Calculated properties

We ran r²SCAN on an In atom (neighbours O at 2.08, 2.13, 2.19 and 2.22 Å; H at 1.80 Å; nearest metal Zn at 3.04 Å; 1.8 Å from the defect) at an O vacancy holding one H (charge +1; as H on metal; the missing O was bonded to 2 In, 1 Ga and 1 Zn; nearest metals In at 2.1 Å, Ga at 2.1 Å, In at 2.2 Å, Zn at 2.4 Å and Zn at 3.4 Å) in a-InGaZnO (In:Ga:Zn = 4:1:1) (remark: such values missed their lab check, which had only other elements; a learned potential made the glass) and found that its C_Q(¹¹⁵In) is 364 MHz and its asymmetry parameter η of the electric field gradient tensor is 0.62.
We ran RPBE//r2SCAN+rVV10 on the etch step *AlF + *N + HF(g) + H2O(g) → *AlF-F + *N-H + H2O(g) (HF splitting its H-F bond over AlF and N, with H2O as the proton's relay) on AlN(0001), with three F for every four top Al atoms (at a site with one N that starts bonded to Al at 1.91, Al at 1.93, Al at 1.94 and Al at 1.95 Å, 1.00 nm² cell) (remark: not checked against measurements; a higher saddle may lie on the way; a lower path may exist; other bonds change too; the polar slab has an unscreened field; the product isn't quite the equation's; the saddle covers only a later part of the step; the saddle covers only part of the step) and found that its activation energy of the reverse reaction starting from the adsorbed products is 1.69 eV.
When the band of the bend of NH bonded to two Si (the 3rd highest in wavenumber of 4 such; one mode per cell) at the reacting site after the step N-H* + Si(nPr)Cl3 → N-Si(nPr)Cl2* + HCl on β-Si3N4(0001) covered with NH2 (6.0 nm⁻²) and NH (6.0 nm⁻²) (1.5 nm² cell) is calculated with rev-vdW-DF2 (remark: not checked against measurements; the product may have lower forms), the IR intensity per cell with the field normal to the surface is 5.4 km/mol.
When the gas-phase reaction LaCp3(NH2Me) → LaCp3 + MeNH2 is calculated with ωB97M-V//PBE0-D3(BJ) (remark: not checked against measurements), the bond-breaking enthalpy at 298 K is 86.5 kJ/mol, the reaction Gibbs energy, ΔrG, at T = 298 K and p = 1 bar is 42 kJ/mol, the reaction Gibbs energy, ΔrG, at T = 500 K and p = 1 bar is 10 kJ/mol and the reaction Gibbs energy, ΔrG, at T = 700 K and p = 1 bar is -20 kJ/mol.
We ran optB88-vdW//r2SCAN+rVV10 on HfCl4 adsorbed on a full inhibitor layer of butanethiol (bound by BuSH → C4H9S* + H*; 4.4 per nm²) on bare (010) surface plane of NiSi (Pnma indexing, shortest cell edge along b) (1.13 nm² cell) (remark: not checked against measurements; the slab has a lower form) and found that its energy of molecular adsorption, with negative values meaning bound is -0.80 eV.
When the formation of CHCHCHCC* and CH* from CHCHCHCCCH* on (10-11)-oriented hexagonal MoSi2 with a terminating Si layer is calculated with harmonic transition-state theory on optB88-vdW//rev-vdW-DF2 (remark: the same calculation in rev-vdW-DF2 missed its lab check on barriers), the decadic logarithm of the forward rate coefficient in s⁻¹ at 200 °C is -2.1, the decadic logarithm of the forward rate coefficient in s⁻¹ at 300 °C is 0.6, the decadic logarithm of the forward rate coefficient in s⁻¹ at 400 °C is 2.5 and the base-10 logarithm of the per-site reverse rate constant in s⁻¹ at 300 °C and unit coverages is -1.5.
When P42/nmc-phase ZrO2 with 12.5% Ce on the cation sublattice, dopants filling neighbouring cation planes one by one, the planes normal to the c axis of the polar phase (stress-free, Zr28Ce4O64 cell) is calculated with r2SCAN+rVV10 (remark: this method missed its lab check), the orientationally averaged static dielectric constant, clamped cell is 46.7, the minimum principal static dielectric constant (clamped, constant strain) is 20.8, the intermediate principal static dielectric constant (strain-clamped) is 55.6 and the largest principal low-frequency dielectric constant, clamped (fixed strain) is 63.6.
When CCHCH2CCCHCHC* + O* -> CCHCHCCCH2CC* + OH* on Ir (211) is calculated with harmonic transition-state theory on optB88-vdW//rev-vdW-DF2 (remark: the same calculation in rev-vdW-DF2 missed its lab check on barriers), the log₁₀(k1/s⁻¹), forward step, per site with θ = 1 for each adsorbed reactant, T = 200 °C is -6.7, the log₁₀(k1/s⁻¹), forward step, per site with θ = 1 for each adsorbed reactant, T = 300 °C is -3.2, the log₁₀(k1/s⁻¹), forward step, per site with θ = 1 for each adsorbed reactant, T = 400 °C is -0.8 and the base-10 logarithm of the per-site reverse rate constant in s⁻¹ at 300 °C and unit coverages is -2.8.
We ran ωB97X-D3(BJ) on gaseous SiH2Br2⁻ (doublet, anion of: dibromosilane) and found that its Hirshfeld charge q(Si) is 0.03 e, its q_Hirshfeld per H atom is -0.11 e, its q_Hirshfeld per Br atom is -0.41 e, its unpaired spin population on silicon from Hirshfeld analysis is 0.59, its Hirshfeld atomic spin population of each H is 0.03 and its Hirshfeld atomic spin population of each Br is 0.17.
We ran LAK on r2SCAN geometries on an H atom (neighbours Ga at 1.71 Å (which has 4 O), In at 1.97 Å (5 O); nearest O at 2.42 and 2.52 Å) at an O vacancy holding one H (charge +1; as H on metal; the missing O was bonded to 2 In and 2 Ga; nearest metals Ga at 1.8 Å, In at 2.1 Å, Ga at 2.3 Å, In at 2.5 Å and In at 3.6 Å) in melt-quenched amorphous InGaZnO4 (quench rate 270 K/ps) (remark: such values missed their lab check, which had only other elements; a learned potential made the glass) and found that its C_Q(²H) is 0.076 MHz and its asymmetry parameter η of the electric field gradient tensor is 0.05.
We ran ωB97X-D3(BJ) on the reactant complex of the gas-phase ligand exchange Ir(C2H4)2Cp + AlCl3 → Ir(C2H4)2Cl + AlCpCl2 (singlet) and found that its MBO(C–Al) for the longer additional inter-reactant bond is 0.12 and its Hirshfeld charge of the first reactant fragment is 0.49 e.
When the reaction O-H* + AlMe2(OiPr) → O-AlMe2* + iPrOH (AlMe2(OiPr) = isopropoxodimethylaluminium) on a-Al2O3 slab with 7.2 surface OH per nm² (1.11 nm² cell) is calculated with rev-vdW-DF2//r2SCAN+rVV10 (remark: r2SCAN+rVV10 missed its lab check on barriers; an unconfirmed saddle; one patch of a glass that a learned potential made; the slab has a lower form), the energy of the transition state with respect to the separated reactants is -2.15 eV.
When the Ti(NH2)2 + Cl⁺ + 2e⁻ channel in the electron ionization of gas-phase TiCl(NH2)2 is calculated with PBE0-D3(BJ)//ωB97X-D3(BJ) (remark: not checked against measurements), the reaction threshold energy from thermochemistry at 0 K is 17.97 eV.
When a full inhibitor layer of bis(dimethylamino)dimethylsilane (bound by SiMe2(NMe2)2 → SiC4H12N* + C2H6N*) on bare (001) face of TiSi2 in the C54 structure (Strukturbericht notation) (1.57 nm² cell, 1.3 molecules per nm²) is calculated with r2SCAN+rVV10 (remark: the slab has a lower form), the widest pinhole diameter upon removal of the most weakly adsorbed molecule is 6.6 Å, the θ_vdW is 0.80, the maximum pinhole diameter is 2.4 Å and the average height of each molecule's highest atom above the surface is 4.4 Å.
When gaseous GaMe(OH)⁻ (singlet, anion of: hydroxo(methyl)gallium) is calculated with ωB97X-D3(BJ), the zero point energy (ZPE) is 1.275 eV, the lowest harmonic wavenumber ν̃_min is 41 cm^-1 and the max. harmonic vib. freq. is 3896 cm^-1.
We ran harmonic transition-state theory on RPBE//rev-vdW-DF2 on the reaction W((CH3)3CN)2(N(CH3)2)* → W((CH3)3CN)(N(CH3)2)* + (CH3)3CN* on W(110) and found that its decadic logarithm of the forward rate coefficient in s⁻¹ at 200 °C is -3.7, its decadic logarithm of the forward rate coefficient in s⁻¹ at 300 °C is -0.9, its decadic logarithm of the forward rate coefficient in s⁻¹ at 400 °C is 1.1 and its base-10 logarithm of the per-site reverse rate constant in s⁻¹ at 300 °C and unit coverages is -12.7.
We ran HSE06 on an interstitial O2 molecule in 1:2:1 amorphous In-Ga-Zn oxide (ratio In:Ga:Zn) (at a site beside a void where it rests at charge 0 as a triplet O2 molecule, with O bonded to no metal, and O bonded to Zn at 2.46 Å, Fermi level at the conduction band minimum, against O2 gas) (remark: a learned potential made the glass; not checked against measurements, and a related check on crystals missed; without dispersion; one site in one model) and found that its E^f (q = 0) is 0.66 eV, its E^f (q = -1) is 0.12 eV and its E^f (q = -2) is -0.49 eV.
When orthorhombic antipolar ZrO2 (space group No. 61, Pbca) containing scandium on 6.25% and niobium on 6.25% of its cation sites (stress-free, one quasi-random Zr28Sc2Nb2O64 cell) is calculated with r2SCAN+rVV10 (remark: not checked against measurements), the E − E_Pca2_1 is -11.7 meV per formula unit.
When Al(CH3) adsorbed on Ru(10-11) is calculated with RPBE//rev-vdW-DF2 (remark: the same calculation in rev-vdW-DF2 missed its lab check), the formation energy relative to Al(s), CH4(g) and H2(g) is -1.08 eV.
We ran r2SCAN+rVV10 on rescaled rev-vdW-DF2 geometries on C in place of one Al atom 2.2 Å below the Al/Rh-terminated RhAl(110) surface (C relaxes off the site) (remark: the same calculation in rev-vdW-DF2 missed its lab check on pure metals; run without spin, though it may be magnetic) and found that its formation energy of substitutional C at the Al site with respect to CH4(g) − 2 H2(g) and Al(s) is 5.84 eV and its E_segr from a like site at 4.3 Å depth to this site (negative if exothermic) is -1.03 eV.
We ran ωB97M-V//ωB97X-D3(BJ) on gaseous BCl(NEt2) (name: chloro(diethylamido)boron) and found that its B 2p component of the MO hosting the attached electron after geometry relaxation of the anion is 41 %, its B 2s component of the MO hosting the attached electron after geometry relaxation of the anion is 36 %, its Cl 3p component of the MO hosting the attached electron after geometry relaxation of the anion is 9 %, its fraction of the relaxed anion's excess-electron orbital outside the occupied free-atom shells is 7 % and its √⟨r²⟩ of the excess-electron orbital at the anion's equilibrium structure is 1.8 Å.
When the polar Pca2₁ phase of HfO2 with 6.25 cat.% Ti ((001) film at -2% biaxial strain, one quasi-random Hf30Ti2O64 cell, lowest unconstrained path found for polarization reversal in 32 formula units) is calculated with LDA (remark: not checked against measurements; the path passes a structure below both polar states), the polarization reversal barrier is 31.9 meV per formula unit.
We ran ωB97M-V/C-PCM//B3LYP-D4 with no outer waters on the aqueous equilibrium [Ce(H2O)9]⁴⁺ + H3SiO4⁻ ⇌ [Ce(H3SiO4)(H2O)7]³⁺ + 2 H2O (ligand, in any protonation state: silicate) (remark: the same calculation in ωB97M-V/SMD missed its lab check) and found that its binding constant expressed as log10 K at 25 °C is 37.0.
When the reaction MoCl5 → MoCl4* + Cl* at a full inhibitor layer of butanethiol (bound by BuSH + OH* → C4H9S* + H2O; 3.3 per nm²) on a-HfO2 slab with 6.7 surface OH per nm² (1.19 nm² cell) is calculated with HSE06-D3(BJ)//r2SCAN+rVV10 (remark: not checked against measurements; one patch of a glass that a learned potential made; other bonds change too), the adsorbed-product state energy with respect to the isolated reactants is -0.97 eV.
We ran r2SCAN ΔSCF on an O atom (of a hydroxyl; neighbours In at 2.14 Å (which has 4 O), In at 2.25 Å (6 O), In at 2.40 Å (6 O); H at 0.990 Å; 0.99 Å from the defect) at interstitial H (charge +1; as a hydroxyl; nearest metals In at 2.6 Å, In at 2.7 Å, In at 2.8 Å, Ga at 2.8 Å and In at 3.0 Å) in a-InGaZnO (In:Ga:Zn = 3:1:1) (remark: a learned potential made the glass; without the cell's charged background, about 0.2 eV higher per unit of positive charge) and found that its O 1s XPS binding energy shift vs. the mean over O atoms in the defect-free film is 1.72 eV.
When a rhodium interstitial in Si (silicon) (charge 0, spin 1/2, about C2v symmetry, nucleus: Si with 4 Si at 2.35 to 2.36 Å, 4.53 Å from the atom with the most spin, mean of 4 alike) is calculated with PBEsol on HSE06 geometries (remark: not a gapped ground state in this method; sensitive to the k-mesh; the isotropic part lacks core polarization), the ²⁹Si isotropic hf coupling (Axx + Ayy + Azz)/3 is -10.4 MHz and the axial spin-dipolar term b of the ²⁹Si A-tensor (A∥ = a_iso + 2b) is -1.85 MHz.
We ran rev-vdW-DF2 on an ordered monolayer of the thiol C8H18S (R-SH → RS* + H*, R = octyl, H* on a surface anion) on (001) face of bare monoclinic WO3 (1.84 molecules per nm², 1 per cell) (remark: not checked against measurements; protons moved, so the layer isn't quite the equation's product) and found that its monolayer formation energy per molecule from the uncoated substrate and the vapor (negative values favorable) is -1.47 eV and its energy change per unit area on reaction of the gas with the uncoated surface (negative if energy is released) is -2.7 eV/nm².
We ran r²SCAN on 3C-SiC (space group F-43m) with 1.56% of the Si atoms replaced by N (7.6×10²⁰ cm⁻³) (periodic array of neutral dopants, at the undoped r2SCAN lattice, site symmetry 3m, no spin-orbit coupling) (remark: not checked against measurements) and found that its doping-induced energy shift of the lowest sublevel of the split minority-spin conduction band minimum is -0.006 eV, its share of the minority-spin CBM spectral weight carried by the lowest split level is 28 %, its ΔE on doping, 2nd-lowest split CBM level (minority spin) is 0.069 eV and its spectral weight of the 2nd-lowest sublevel of the split CB edge for minority spin is 66 %.
We ran scalar-relativistic r2SCAN on an isolated system of one neutral vanadium atom and one neutral gold atom (lowest electronic state found, relative to the separate atoms) (remark: not checked against measurements; r2SCAN's free V atom has a configuration that isn't the lowest in CCSD(T)) and found that its interaction energy at a separation of 1 Å is 155.4 eV, its interaction energy at a separation of 1.1 Å is 96.95 eV, its interaction energy at a separation of 1.2 Å is 61.05 eV, its interaction energy at a separation of 1.3 Å is 38.60 eV, its interaction energy at a separation of 1.4 Å is 24.27 eV and its interaction energy at a separation of 1.5 Å is 14.91 eV.
We ran HSE06 on r2SCAN+rVV10 geometries on rocksalt-structured ZnO with substitutional Mg at a cation fraction of 41.7% (stress-free, one quasi-random Zn28Mg20O48 cell) (remark: this method missed its lab check) and found that its calculated band gap (counting any defect levels) is 3.75 eV.
We ran PBEsol ΔSCF on HSE06 geometries on a Zn atom (bonded to 3 O at 1.86 to 1.94 Å; 3.4 Å from the defect's centre; 1.8 Å into the amorphous InGaZn4O7 from the interface) at an O vacancy with 2 N in place of 2 O beside it (charge +2; 1.2 Å into the amorphous Al2O3 from the interface) in a stack of amorphous Al2O3 on amorphous InGaZn4O7 (remark: atoms' shifts narrowly missed their lab check; one small model of the interface; includes a wider rearrangement of the stack) and found that its XPS binding-energy shift of Zn 2p from the same atom's defect-free value is 0.47 eV, its initial-state component of the Zn 2p CLS vs. the same atom in the defect-free cell is 0.68 eV and its screening part of the defect-induced Zn 2p core-level shift (same atom, with vs. without the defect) is -0.21 eV.
We ran PBE0-D3(BJ)//ωB97X-D3(BJ) on the gas-phase silylation Ru(EtCp)(dmpd) + SiH4 → Ru(SiH3)(dmpd) + EtCpH (EtCpH: 1-ethylcyclopentadiene, dmpd: 2,4-dimethylpentadienyl) (remark: not checked against measurements) and found that its ΔH_rxn at 298 K is 254.1 kJ/mol.